When CuTlTe2 (space group I-42d) is calculated with PBEsol, the lattice constant a is 6.233 Å, the lattice constant c is 12.53 Å, the density is 7.136 g/cm³ and the mean distance to the nearest neighbour is 2.630 Å. When Cu3AsS2Se2 (space group Fmm2, orthorhombic) is calculated with r2SCAN, the volume is 19.7 Å³ per atom. When C26H16 (space group P-1, triclinic) (at 1.5 GPa) is calculated with r²SCAN+D3(BJ), the lowest optical phonon at the zone centre (negative if imaginary) is 58.40 cm⁻¹. When HfWO4 (space group P4/nbm, tetragonal) is calculated with PBEsol, the volume is 10.2 Å³ per atom. When Sn4MgN5 (space group Immm, orthorhombic) is calculated with PBEsol, the formation energy is 0.16 eV per atom. When PbMg3SrN4 (space group P1, triclinic) (P1 order with 46% unlike pairs) is calculated with HSE06 (remark: doubtful: a label or description may not fit the structure that was computed), the calculated band gap is 1.35 eV. We ran HISS on COTe (space group R3m, rhombohedral) and found that its electron effective mass is 1.07 electron masses. When SnPtY (space group F-43m, cubic) is calculated with LDA, the lowest optical phonon at the zone centre (negative if imaginary) is 115.3 cm⁻¹.